Calculated properties

compound	space group	system	method	remark	result
thermal (plasma-free) ALD of Ru on Ru(0001), RuH$_{2}$(PF$_{3}$)$_{4}$ + CH$_{3}$OH chemistry	-	doses: 10 Pa for 2 s then 100 Pa for 10 s, with 5 s purges	a mean-field microkinetic model on optB88-vdW//rev-vdW-DF2 (worse than guessing on published processes)	this model missed its lab check; unlimited, CVD-like growth from an endless supply of gas; not yet steady	net Ru GPC at 200 °C 0.48 atoms/nm²
hydrogen ingress at the (100) face of rhodium	-	15.5 at./nm² of adsorbed H (9 per simulation cell), weakest-bound atom migrating from the shallower (≤ 2.15 Å) to the deeper (2.15–4.3 Å) subsurface region, most stable site in each, others as surface spectators	BEEF-vdW on rescaled rev-vdW-DF2 geometries	not checked against measurements	E$_{a}$ (overall, without ZPE) 0.35 eV
uncoated beta-Ga$_{2}$O$_{3}$(010)	-	ordered monolayer of the thiol C12H26S (R-SH → RS* + H*, R = dodecyl, H* on a surface anion), surface density 1.46 molecules per nm², 1 in each cell	optB88-vdW on rev-vdW-DF2 geometries	not checked against measurements; the uncoated surface has a lower, rebuilt form	SAM formation energy per molecule vs the unfunctionalized surface and gas-phase precursor (negative if exothermic) -4.12 eV
thermal Ni(iPr-dad)2/CH$_{3}$OH ALD process for Ni on Ni(111)	-	doses: 10 Pa for 2 s then 100 Pa for 10 s, with 5 s purges, iPr-dad: 1,4-diisopropyl-1,4-diazabutadiene	a mean-field microkinetic model on rev-vdW-DF2 (worse than guessing on published processes)	this model missed its lab check; may miss an oxide, with no Hubbard U; the model has no sink for the precursor's carbon, so any that stays limits growth; no growth of Ni, with solid C favoured; that may be false, as this functional puts deposition too far uphill	net Ni GPC at 100 °C 0.00 atoms/nm²; net Ni GPC at 200 °C 0.00 atoms/nm²; net Ni GPC at 300 °C 0.00 atoms/nm²; net Ni GPC at 400 °C 0.00 atoms/nm²
rhombohedral AlLaO$_{3}$	R-3c	$\mathrm{H_{i}}$-$\mathrm{Sr_{La}}$ pair, defect charge of 0	DFT-r2SCAN	such values missed their lab check	O 1s initial-state CLS (binding-energy scale, perfect-crystal reference) of one atom at a distance of 3.2 Å from the defect centre -0.16 eV; O 1s initial-state CLS (binding-energy scale, perfect-crystal reference) of one atom at a distance of 3.3 Å from the defect centre -0.05 eV; O 1s initial-state CLS (binding-energy scale, perfect-crystal reference) of one atom at a distance of 3.5 Å from the defect centre -0.03 eV; initial-state O 1s core-level binding-energy shift relative to the perfect crystal (single atom 3.7 Å from the defect center, lower value of the 2 inequivalent sites at that distance) -0.06 eV; initial-state O 1s core-level shift (CLS, binding-energy scale) from pristine bulk for one atom in the shell 3.7 Å from the defect center, higher in value of the shell's 2 site classes 0.01 eV; O 1s initial-state CLS (binding-energy scale, perfect-crystal reference) of one atom at a distance of 4.1 Å from the defect centre 0.15 eV
MoP	P-6m2	C bound to the Mo vacancy, 3 P and 1 Mo around C, counting Mo vacancy formation relative to pure Mo, C supplied by CH$_{4}$ with loss of H$_{2}$	RPBE on rescaled r2SCAN geometries	not checked against measurements	solution energy E$_{sol}$ excluding zero-point energy 5.64 eV; energy of dissolution (r2SCAN ZPVE included) 5.12 eV
substitutional Cl on the O site in amorphous Ga-Zn-O (Ga:Zn = 1:1)	-	O site, d(Ga–O) = 1.83, 1.88 Å and d(Zn–O) = 1.99 Å in the defect-free cell	DFT-r2SCAN	a learned potential made the glass; not checked against measurements; one site in one model; includes a lasting rearrangement of the glass	Fermi level, counted upwards from the conduction band minimum, at which the ion takes two electrons and parts into a neutral O vacancy and a distant ion (charge +1) 0.68 eV
amorphous Ga-Zn oxide (Ga:Zn = 5:1)	-	Ga atom (with a share of the trapped electrons; neighbours O at 1.92, 1.98 and 2.09 Å; nearest metal Zn at 2.47 Å; 3.84 Å from the defect) at interstitial H (charge -1; as a hydroxyl; nearest metals Ga at 2.5 Å, Zn at 2.6 Å, Ga at 2.7 Å, Zn at 2.8 Å and Ga at 3.0 Å)	HSE06 on r2SCAN geometries	such values missed their lab check; a learned potential made the glass; metals trap two of the electrons	⁷¹Ga quadrupolar coupling constant C_Q -34.9 MHz; electric field gradient asymmetry parameter 0.64
α-cristobalite SiO$_{2}$(101) surface with 4.9 single silanol groups per nm²	-	band of the Si-O stretch of OH bonded to Hf and Si (one mode per cell) at the reacting site after the step O-HfI3* + H → O-HfI2* + HI (earlier: HfI4 binds at O-H and loses I as HI), simulation cell of 1.6 nm²	rev-vdW-DF2	such values missed their lab check in r2SCAN+rVV10; the product may have lower forms; less sure, as it couples to atoms that were held	harm. freq. 771 1/cm
hexagonal BN	-	$\mathrm{Va_{B}}$-$\mathrm{Si_{B}}$ pair, at the experimental lattice parameters, charge state -2	DFT-r2SCAN	such values missed their lab check, which had only other elements	B 1s initial-state CLS (binding-energy scale, perfect-crystal reference) of one atom at a distance of 1.8 Å from the defect centre -1.26 eV; B 1s initial-state CLS (binding-energy scale, perfect-crystal reference) of one atom at a distance of 2.2 Å from the defect centre -0.79 eV; B 1s initial-state CLS (binding-energy scale, perfect-crystal reference) of one atom at a distance of 2.7 Å from the defect centre -2.74 eV; B 1s initial-state CLS (binding-energy scale, perfect-crystal reference) of one atom at a distance of 3.1 Å from the defect centre -1.51 eV; B 1s initial-state CLS (binding-energy scale, perfect-crystal reference) of one atom at a distance of 3.6 Å from the defect centre -2.65 eV; B 1s initial-state CLS (binding-energy scale, perfect-crystal reference) of one atom at a distance of 3.8 Å from the defect centre -1.62 eV
Y-doped monoclinic ZrO$_{2}$ (P21/c) with Y on 12.5% of cation sites and charge-compensating vacancies on 3.12% of O sites	-	ε$_{xx}$ = ε$_{yy}$ = -2% referred to the polar phase's (001) plane, this phase's own lowest-energy orientation, one SQS realization, Zr$_{28}$Y$_{4}$O$_{62}$	DFT-PBEsol	not checked against measurements	min(a$_{pc}$, b$_{pc}$, c$_{pc}$) 4.988 angstrom; b$_{pc}$ (a$_{pc}$ ≤ b$_{pc}$ ≤ c$_{pc}$) 5.163 angstrom; pseudocubic long-axis length 5.406 angstrom
yttrium and hydrogen co-doped monoclinic ZrO$_{2}$ (P21/c) with cation-site and anion-site dopant fractions of 3.12% and 1.56% respectively	-	no applied stress, one SQS realization with cell contents Zr$_{31}$YO$_{63}$H	r2SCAN+rVV10	not checked against measurements	total energy relative to the ferroelectric orthorhombic phase (Pca21) -31.0 meV per formula unit
ZnMgO$_{2}$	Pmc2$_{1}$	$\mathrm{P_{O}}$ defect, ordered alloy, 2a site coordinated by 2 Mg and 2 Zn at an average distance of 1.98 Å	r2SCAN with HSE06 band edges	the host's gap may be too narrow; this method missed its lab check	E(+/0) - E$_{VBM}$ 1.91 eV; E$_{CBM}$ - E(+/0) 1.96 eV; E(0/-) - E$_{VBM}$ 2.83 eV; E$_{CBM}$ - E(0/-) 1.04 eV
Nb4N3	I4/mmm	La migration by the vacancy mechanism, on Nb's site, paired with a vacancy of Nb, rich limits set by the pure elements or spontaneous vacancies, ignoring other compounds	PBEsol on r2SCAN geometries	the same calculation in r2SCAN missed its lab check; diffusion in real samples may be far faster	diffusion activation energy at the equilibrium vacancy concentration under Nb-rich conditions 5.38 eV; diffusion activation energy at the equilibrium vacancy concentration under N-rich conditions 3.34 eV
a-InGaZnO (In:Ga:Zn = 10:1:1)	-	In atom (neighbours O at 2.12, 2.13, 2.13 and 2.15 Å; H at 1.95 Å; nearest metal In at 3.33 Å; 1.95 Å from the defect) at an O vacancy holding one H (charge +1; as H on metal; the missing O was bonded to 4 In; nearest metals In at 2.1 Å, In at 2.1 Å, In at 2.5 Å, In at 2.9 Å and Zn at 3.7 Å)	HSE06 on r2SCAN geometries	such values missed their lab check, which had only other elements; a learned potential made the glass	nuclear quadrupole interaction constant C_Q(¹¹⁵In) 257 MHz; electric field gradient asymmetry parameter 0.59
β-Si$_{3}$N$_{4}$(0001) with surface densities of 6.0 nm⁻² for NH$_{2}$ and 6.0 nm⁻² for NH	-	band of the scissor of NH2 bonded to Hf (mixed with the scissor of NH2 bonded to Hf and Si; 2 modes per cell) at the reacting site after the step N-H* + N-Hf(NH2)3* → (N)2Hf(NH2)2* + NH3 (earlier: HfCl4 binds at N-H and loses Cl as HCl, then NH3 replaces the grafted group's Cl with NH2, releasing HCl (three times)), simulation cell of 1.5 nm²	r2SCAN+rVV10	not checked against measurements; the product may have lower forms	infrared intensity per cell for polarization perpendicular to the surface 76 km/mol
hydroxylated α-Al$_{2}$O$_{3}$(0001) slab with 15.3 bridging OH per nm² of surface	-	ordered monolayer of the aminosilane C10H16F9NSi (O-H* + R-SiMe2(NMe2) → O-SiMe2R* + HNMe2, R = 1H,1H,2H,2H-perfluorohexyl), surface density 2.56 molecules per nm², 2 in each cell	r2SCAN+rVV10 on rev-vdW-DF2 geometries	not checked against measurements	SAM formation energy per molecule vs the unfunctionalized surface and gas-phase precursor (negative if exothermic) -0.79 eV
SiMe3(OH) adsorbed on bare monoclinic HfO2(-111)	-	coverage 0.76 per nm², intact	r2SCAN+rVV10	at best metastable, as a reacted form is lower in r2SCAN+rVV10	total Bader charge summed over the adsorbate atoms, net of nuclear charge 0.02 e; ΔE$_{vac}$ on adsorption -0.58 eV
amorphous In-Ga-Zn oxide (In:Ga:Zn = 1:3:6)	-	O atom (bonded to 1 In, 1 Ga and 1 Zn; 2.70 Å from the defect) at interstitial H (charge -1; as H on metal; nearest metals Zn at 1.7 Å, Ga at 1.9 Å, Ga at 2.8 Å, In at 2.8 Å and Zn at 2.9 Å)	LAK on r2SCAN geometries	such values missed their lab check; a learned potential made the glass; usually not the lowest form at this charge	NQCC C_Q for ¹⁷O 3.54 MHz
SiC	P6$_{3}$mc	Sc_Si at the C-core 90° Shockley partial in the basal plane, 4H polytype, Burgers vector 1/3⟨1-100⟩, line along ⟨11-20⟩, glide plane (0001), core structure: glide set, with the single-period reconstruction, one defect per 12.3 Å of line	DFT-r2SCAN	-	d$_{NN}$(Sc) at the dislocation core, q = -1 2.05 angstrom; Löwdin charge on Sc at the dislocation core in charge state -1 1.01 e; distance of the lowest-energy site from the dislocation core centre, charge state -1 1.7 angstrom; excess Voronoi volume of its most stable site in the clean dislocation core, for charge state -1 2.1 %
Al$_{2}$MgO$_{4}$	Fd-3m	spinel-type structure, shear on the (111) plane in the [11-2] direction, remaining stresses relaxed to zero	DFT-r2SCAN	-	strain energy at 1.4% shear strain 0.4 meV per atom; strain energy at 3.5% shear strain 2.7 meV per atom; strain energy at 7% shear strain 10.4 meV per atom; strain energy at 10.5% shear strain 22.2 meV per atom; strain energy at 14% shear strain 37.3 meV per atom; strain energy at 17.5% shear strain 55.1 meV per atom
Pt atom dissolved interstitially in amorphous HfO$_{2}$	-	q = +2, midgap Fermi level, mean over the most stable site in each supercell	PBEsol on r2SCAN geometries	not checked against measurements; a learned potential made the glass; the glass settled further in some cells	E$_{sol}$ vs. bulk Pt 2.63 eV; solution energy relative to an isolated Pt atom -3.79 eV
anatase (TiO$_{2}$)	-	$\mathrm{Cu_{Ti}}$ defect, total spin moment of 2 μB in the -1 charge state and 1 μB in the -2 charge state	r2SCAN + one-dimensional multiphonon theory with HSE06 coupling	the carrier changes its orbital on the way; the host also self-traps holes; from an extrapolated curve; other routes probably dominate; such values missed their lab check badly, and real capture can be far faster	direct MPE hole capture cross section at room temperature (initial charge -2) 5.1e-19 cm²
GaF3(01-12) at its fivefold site	-	reaction Ga(OH)2* + F* → Ga vacancy + GaF(OH)2(g) at a top Ga atom (originally bonded to 5 F), 2.01 nm² cell	ωB97M-V//r2SCAN+rVV10	not checked against measurements	energy cost of releasing the etch product from the surface into the gas phase 5.29 eV